Simulation summary

| formula | space group | functional | remark | highest Γ-point phonon frequency [1/cm] |
|---|---|---|---|---|
| Mg3ZnSTeSe2 | Amm2 | PBEsol | without LO-TO splitting | 320 |
| Pu2SOCl2 | P-4m2 | SevenNet-l3i5 (machine-learned potential) | without LO-TO splitting | 307 |